Mg3Y3PdAuCu (P3), neutral Y vacancy, 27-atom cell, from the pure elements / PET-OMat-S (machine-learned potential) / formation energy: 2.25 eV